Crystal, Space group, Theory, Remark, Magnetic moment per atom [μB/atom]
cubic Pb₂MgReO₆, "Fm3̄m, no. 225", r2SCAN meta-GGA, -, 0.10
monoclinic Ba₂CoMnO₆, "C2/m, no. 12", r2SCAN+U, -, 0.40
BaIn2Te4, Cccm, HSEsol, -, 0.00
orthorhombic CrNiB, "Pnma, no. 62", r2SCAN meta-GGA, -, 0.00
tetragonal Ba₂MnHg₂As₂O₂, "I4/mmm, no. 139", r2SCAN meta-GGA, -, 0.00
orthorhombic Rb₂CuTaS₄, "Fddd, no. 70", HSEsol, -, 0.00
tetragonal Cu₂BeBS₄, "I4̄, no. 82", GGA-PBE, -, 0.00
hexagonal UNi, "P6₃/mmc, no. 194", r2SCAN meta-GGA, the magnetic order is undecided, 0.35
rhombohedral Rb₂Mg(TeO₃)₂, "R3̄m, no. 166", r2SCAN+rVV10, -, 0.00
orthorhombic HfCoSi, "Pnma, no. 62", r2SCAN meta-GGA, -, 0.27
tetragonal Mn₄AsBr₅, "I4̄, no. 82", r2SCAN+U+rVV10, -, 0.00
triclinic C₅H₉O₃NS, "P1, no. 1", r2SCAN+D4, -, 0.00